Compound  Symmetry  System  Method  Remark  Result
PtPdGeSi  No. 11  constrained to the PtNiGeSi lattice  r2SCAN  -  near-Fermi-level density of states (DOS, window half-width ≈ 0.2 eV) 0.239 states/eV per atom
Al4PAsSb2  No. 156  -  PBEsol  -  lowest optical phonon frequency at Γ (imaginary shown as negative) 38.98 1/cm
CuH  No. 186  (10-10) biaxial strain, ε∥ = +2%, ε⊥ = 0  CHGNet 0.3.0 (machine-learned potential)  -  lowest optical phonon frequency at Γ (imaginary shown as negative) 89.04 1/cm
K3LaCl6  No. 225  -  r2SCAN  -  electron effective mass m* 0.52 m0
MnCoSn2O6  R3  +3% biaxial strain in the (0001) plane  PBE  not the ground state  magnetic moment per atom 0.80 μB per atom
TiSi2O6  C2  -1% uniaxial strain along [010]  LAK  -  hole conductivity effective mass (directional harmonic mean) 2.743 m0; E(ε) − E(0) 0.516 meV atom⁻¹; uniaxial stress σ (positive in tension) -0.762 GPa
Sn3Si3N8  No. 6  -  revTPSS  -  electron effective mass m* 0.28 m0
TiSn2S6  P-3m1  +1.6% biaxial strain in the (0001) plane, other dimensions held  CHGNet 0.3.0+D3(BJ) (machine-learned potential)  -  E(ε) − E(0) 4.832 meV atom⁻¹; half-trace of the in-plane stress tensor (compression negative) 2.213 GPa